MS2 run on WMoS₄ in No. 8, sheet, 1L finished: VBM depth below vacuum = 5.97 eV
HSE06 run on ZrHfO4 in I-4m2, (100) surface, 4.0 Å film finished: VBM depth below vacuum = 8.44 eV
rVV10 run on SnPtSe4 in P2/m, sheet, 1 layer finished: VBM depth below vacuum = 5.60 eV
PBE0@PBE run on Al₂TeSe, Sb substituting for Se in a sheet, substituted fraction x = 1/9 (remark: doubtful) finished: VBM depth below vacuum = 5.91 eV
HSE06@PBE run on vacancy-ordered double perovskite K₂PtBr₆, (111) slab, film thickness 6.1 Å finished: VBM depth below vacuum = 7.08 eV
r2SCAN run on periclase (MgO), (001) slab, film thickness 17.0 Å finished: VBM depth below vacuum = 5.50 eV; vs expt.: MgO (Fm-3m): ionisation energy 9.1 eV (UPS)
LDA run on W₂S₃Te in No. 31, sheet, number of layers: 2 (remark: doubtful) finished: VBM depth below vacuum = 4.26 eV
PBE run on In2PSb, (11-20) film, about 9 Å thick ({110} on the underlying cubic axes), with Bi for the outermost Sb finished: VBM depth below vacuum = 4.62 eV
PBE run on HfSSe in P3m1, sheet, 1 layer (remark: doubtful) finished: VBM depth below vacuum = 6.01 eV
PBE run on In₂GaSb₃ in No. 119, (100) slab, film thickness 9.2 Å finished: VBM depth below vacuum = 4.52 eV
WC run on B1 AgCl, (001) slab, film thickness 10.9 Å finished: VBM depth below vacuum = 5.46 eV; vs expt.: AgCl (Fm-3m): ionisation energy 6 eV (photoemission threshold)
PBEsol run on InAlO₃ in No. 12, (100) slab, film thickness 18.9 Å finished: VBM depth below vacuum = 6.68 eV
PBE run on NbVO₅ in No. 8, (010) slab, film thickness 9.2 Å finished: VBM depth below vacuum = 6.68 eV
HSE06@PBE run on GaSe, Te substituting for Se in a sheet, substituted fraction x = 1/18 (remark: doubtful) finished: VBM depth below vacuum = 6.13 eV
rSCAN run on alpha-quartz SiO₂, (0001) slab, film thickness 7.3 Å finished: VBM depth below vacuum = 8.90 eV; vs expt.: SiO2 (amorphous): ionisation energy 9.4 eV
PBEsol+D3(BJ) run on rock-salt ZnO in Fm-3m, (110) surface, 15.1 Å film finished: VBM depth below vacuum = 4.94 eV; vs expt.: ZnO (P63mc): ionisation energy 7.82 eV (photoemission threshold)
rev-vdW-DF2 run on In₂TeSe in No. 8, sheet, number of layers: 2 finished: VBM depth below vacuum = 5.49 eV
PBE run on GaAlNP in No. 156, (112̄0) slab, film thickness 3.5 Å finished: VBM depth below vacuum = 5.72 eV
PBE run on Hg₄ZnTe₅ in No. 44, (100) slab, film thickness 4.5 Å finished: VBM depth below vacuum = 4.93 eV
HSE06 run on BiSb₅Se₆Te₃, sheet finished: VBM depth below vacuum = 5.93 eV
PBE0@PBE run on Sb₂Te₃ in No. 62, sheet, 1L finished: VBM depth below vacuum = 5.38 eV
r2SCAN+rVV10 run on Ga2S2Te in I41md, (100) surface, 7.2 Å film finished: VBM depth below vacuum = 5.62 eV
rev-vdW-DF2 run on CdZnO₂ in No. 156, (112̄0) slab, film thickness 10.1 Å finished: VBM depth below vacuum = 5.89 eV
WC run on SnSi₂Ge₃ in No. 156, (112̄0) slab, 8.0 Å film with H-terminated surfaces finished: VBM depth below vacuum = 4.40 eV